Calculated properties

Crystal  Case  Method  Remark  Result
methylated amorphous SiO2 with 2.8 Si-CH3/nm² and 1.4 OH/nm² (model of SiOCH)  reaction O-H* + SiH2I2 → O-SiHI2* + H2, 1.45 nm² cell  r2SCAN+rVV10  one patch of a glass that a learned potential made; the slab may have a lower form  qB(reacting O, TS) from Bader charge analysis -1.56 e; qB(reacting Si, TS) from Bader charge analysis 2.61 e
a-Al2O3 slab with 7.2 surface OH per nm²  reaction O-H* + Ru(EtCp)(NC4H4) → O-Ru(NC4H4)* + EtCpH (Ru(EtCp)(NC4H4) = (ethylcyclopentadienyl)(pyrrolyl)ruthenium), 1.11 nm² cell  r2SCAN+rVV10  one patch of a glass that a learned potential made; the slab has a lower form  qB(reacting O, TS) from Bader charge analysis -1.66 e; qB(reacting H, TS) from Bader charge analysis 0.17 e; qB(reacting Ru, TS) from Bader charge analysis 0.84 e
a-Ta2O5 slab with 4.7 surface OH per nm²  reaction O-H* + HfCl4 → O-HfCl3* + HCl at a full inhibitor layer of ethanol (bound by EtOH + OH* → C2H5O* + H2O; 4.7 per nm²), less one molecule per cell,, 1.27 nm² cell  r2SCAN+rVV10  one patch of a glass that a learned potential made; the slab has a lower form  qB(reacting O, TS) from Bader charge analysis -1.31 e; qB(reacting H, TS) from Bader charge analysis 0.46 e; qB(reacting Hf, TS) from Bader charge analysis 2.56 e; qB(reacting Cl, TS) from Bader charge analysis -0.50 e
a-HfO2 slab with 6.7 surface OH per nm²  reaction O-H* + HfCp(NMe2)3 → O-Hf(C5H5)(NMe2)2* + HNMe2 (HfCp(NMe2)3 = (cyclopentadienyl)tris(dimethylamido)hafnium) at a full inhibitor layer of 3-hexyne (bound by hexyne + H* → C6H11*; 2.5 per nm²), less one molecule per cell,, 1.19 nm² cell  r2SCAN+rVV10  one patch of a glass that a learned potential made  qB(reacting O, TS) from Bader charge analysis -1.33 e; qB(reacting H, TS) from Bader charge analysis 0.57 e; qB(reacting Hf, TS) from Bader charge analysis 2.34 e; qB(reacting N, TS) from Bader charge analysis -1.23 e